First-principles data

gas-phase dissociation GaBr3(PMe3)⁺ → GaBr2(PMe3) + Br⁺ by ωB97M-V//ωB97X-D3(BJ) (remark: not checked against measurements) → dissociation energy at 0 K 6.51 eV
O loss from PtO3⁺ to give PtO2⁺ in the gas phase by ωB97M-V//ωB97X-D3(BJ) (remark: not checked against measurements; unsure, as CCSD(T) disagrees; the double hybrid and the other functionals disagree; spin-contaminated) → dissociation energy at 0 K 2.71 eV
gas-phase dissociation SiMe2(SiH3)⁻ → SiMe2 + SiH3⁻ by ωB97M-V//ωB97X-D3(BJ) (remark: not checked against measurements) → dissociation energy at 0 K 2.14 eV
Y⁺ production from gas-phase YF⁺ by loss of atomic fluorine by ωB97M-V//ωB97X-D3(BJ) (remark: not checked against measurements; a ground state's spin is unsure; spin-contaminated) → dissociation energy at 0 K 6.37 eV
gas-phase dissociation GeCl4(PMe3)⁻ → GeCl4⁻ + PMe3 by ωB97M-V//ωB97X-D3(BJ) (remark: not checked against measurements) → dissociation energy at 0 K 0.22 eV
OH elimination from gaseous Lu(OH)2⁺ yielding Lu(OH)⁺ by ωB97M-V//ωB97X-D3(BJ) (remark: not checked against measurements) → dissociation energy at 0 K 5.10 eV
the gas-phase dissociation MoCp2(NH2)2⁻ → MoCp(NH2)2 + Cp⁻ by ωB97M-V//ωB97X-D3(BJ) (remark: not checked against measurements; a ground state's spin is unsure) → dissociation energy at 0 K 1.06 eV
the gas-phase dissociation Rh(PH3)⁺ → Rh + PH3⁺ by ωB97M-V//ωB97X-D3(BJ) (remark: not checked against measurements; a ground state's spin is unsure; an atom's spin-orbit lowering may be too small) → dissociation energy at 0 K 4.93 eV
gas-phase dissociation MoO2Cl2(NMe3)⁻ → MoOCl2(NMe3) + O⁻ by ωB97M-V//ωB97X-D3(BJ) (remark: not checked against measurements; a ground state's spin is unsure) → dissociation energy at 0 K 6.18 eV
the gas-phase dissociation Rh(acac)2⁺ → Rh(acac) + acac⁺ (rearranged), acac: acetylacetonato by ωB97M-V//ωB97X-D3(BJ) (remark: not checked against measurements; a ground state's spin is unsure; spin-contaminated) → dissociation energy at 0 K 4.70 eV
SiHFClI⁺ → H⁺ + SiFClI in the gas phase by ωB97M-V//ωB97X-D3(BJ) (remark: not checked against measurements) → dissociation energy at 0 K 7.53 eV
gas-phase reaction ZnF(OH)⁻ → Zn(OH)⁻ + F by ωB97M-V//ωB97X-D3(BJ) (remark: not checked against measurements) → dissociation energy at 0 K 4.21 eV
loss of F⁻ from gaseous AlF2(NH2)⁻ to give AlF(NH2) by ωB97M-V//ωB97X-D3(BJ) (remark: not checked against measurements) → dissociation energy at 0 K 3.68 eV
the gas-phase dissociation VO(OMe)⁺ → V(OMe)⁺ + O by ωB97M-V//ωB97X-D3(BJ) (remark: not checked against measurements; unsure, as CCSD(T) disagrees) → dissociation energy at 0 K 4.96 eV
the gas-phase dissociation GeEt2Cl2⁻ → GeEtCl2⁻ + C2H5 by ωB97M-V//ωB97X-D3(BJ) (remark: not checked against measurements) → dissociation energy at 0 K 1.00 eV
bond cleavage in isolated LaCl3(NH3)⁻ giving LaCl3⁻ + NH3 by ωB97M-V//ωB97X-D3(BJ) (remark: not checked against measurements) → dissociation energy at 0 K 0.51 eV
HfHCl3⁺ → H⁺ + HfCl3 in the gas phase by ωB97M-V//ωB97X-D3(BJ) (remark: not checked against measurements) → dissociation energy at 0 K 6.01 eV
loss of O⁻ from gaseous WOCl3⁻ to give WCl3 by ωB97M-V//ωB97X-D3(BJ) (remark: not checked against measurements) → dissociation energy at 0 K 7.92 eV
GaHFCl⁺ → F⁺ + GaHCl in the gas phase by ωB97M-V//ωB97X-D3(BJ) (remark: not checked against measurements) → dissociation energy at 0 K 11.39 eV
gas-phase fragmentation of the MgS anion to S⁻ and neutral Mg by ωB97M-V//ωB97X-D3(BJ) (remark: not checked against measurements) → dissociation energy at 0 K 1.85 eV
gas-phase dissociation SnH3(NHMe)⁺ → SnH2(NHMe)⁺ + H by ωB97M-V//ωB97X-D3(BJ) (remark: not checked against measurements) → dissociation energy at 0 K 1.82 eV
gas-phase dissociation MoCpBr⁻ → MoBr + Cp⁻ by ωB97M-V//ωB97X-D3(BJ) (remark: not checked against measurements) → dissociation energy at 0 K 3.00 eV
gas-phase dissociation SiH2(SMe2)⁻ (in loosely held pieces) → SiH(SMe2) + H⁻ by ωB97M-V//ωB97X-D3(BJ) (remark: not checked against measurements) → dissociation energy at 0 K 2.70 eV
loss of H⁻ from gaseous HN3⁻ to give NNN, parent molecule: hydrazoic acid by ωB97M-V//ωB97X-D3(BJ) (remark: not checked against measurements; the ion is at best metastable) → dissociation energy at 0 K 2.96 eV